Q: What does DFT (r2SCAN) give for the 12 Zn atoms in In-Ga-Zn oxide (amorphous, 4:1:1 metal atomic ratio) (defect-free, quenched sample 6) (remark: not checked against measurements; a learned potential made the glass)?
A: The rms deviation of per-atom initial-state Zn 1s shifts from their mean is 0.23 eV, the most negative Zn 1s core-level binding-energy shift from the average (initial-state approximation) is -0.32 eV and the highest Zn 1s binding energy shift from the atoms' average in the initial-state approximation is 0.34 eV.